Computed values

## Ga2Ag2SeS3 (space group C2, #5)
r2SCAN results
remark: signs depend on the cell's orientation
piezoelectric stress coefficient (e34): 0.19 C/m²
piezoelectric stress coefficient (e36): 0.19 C/m²